First-principles data

OsBr3⁺ → Br⁺ + OsBr2 in the gas phase / ωB97M-V//ωB97X-D3(BJ) (remark: not checked against measurements) / energy change on dissociation at 0 K: 5.44 eV
gas-phase dissociation Ta(NtBu)(OH)⁺ → Ta(OH) + NtBu⁺ (rearranged) / ωB97M-V//ωB97X-D3(BJ) (remark: not checked against measurements) / energy change on dissociation at 0 K: 5.25 eV
gas-phase dissociation MgCp(SH)⁻ → MgCp⁻ + SH / ωB97M-V//ωB97X-D3(BJ) (remark: not checked against measurements) / energy change on dissociation at 0 K: 2.86 eV
removal of one neutral iodine atom from gaseous CF2I⁻ to leave CF2⁻ / ωB97M-V//ωB97X-D3(BJ) (remark: not checked against measurements) / energy change on dissociation at 0 K: 3.03 eV
gas-phase dissociation TaMeCl2⁻ → TaCl2⁻ + CH3 / ωB97M-V//ωB97X-D3(BJ) (remark: not checked against measurements; a ground state's spin is unsure) / energy change on dissociation at 0 K: 2.55 eV
gas-phase dissociation nPrNH2⁺ → C2H5 + CH2NH2⁺, parent molecule: propylamine / ωB97M-V//ωB97X-D3(BJ) (remark: not checked against measurements) / energy change on dissociation at 0 K: 1.01 eV
gas-phase elimination of the SiH3O⁻ anion from SiH(OSiH3)⁻ to leave SiH / ωB97M-V//ωB97X-D3(BJ) (remark: not checked against measurements) / energy change on dissociation at 0 K: 2.74 eV
gas-phase dissociation InH3(NMe3)⁻ (in loosely held pieces) → InH2(NMe3)⁻ + H / ωB97M-V//ωB97X-D3(BJ) (remark: not checked against measurements; the ion is at best metastable; a dipole-bound anion wouldn't show in this basis) / energy change on dissociation at 0 K: 2.08 eV
gas-phase dissociation Si(allyl)F3⁺ → Si(allyl)F2⁺ + F / ωB97M-V//ωB97X-D3(BJ) (remark: not checked against measurements) / energy change on dissociation at 0 K: 4.62 eV
Fe(CO)3 + H2O⁺ product channel in the gas-phase dissociation of Fe(CO)3(OH2)⁺ / ωB97M-V//ωB97X-D3(BJ) (remark: not checked against measurements; a ground state's spin is unsure) / energy change on dissociation at 0 K: 7.15 eV
gas-phase bond cleavage in GeI4⁻ yielding GeI3 + I⁻ / ωB97M-V//ωB97X-D3(BJ) (remark: not checked against measurements) / energy change on dissociation at 0 K: 1.94 eV
gas-phase dissociation SnMe2(OH)⁺ → SnMe(OH) + CH3⁺ / ωB97M-V//ωB97X-D3(BJ) (remark: not checked against measurements) / energy change on dissociation at 0 K: 4.39 eV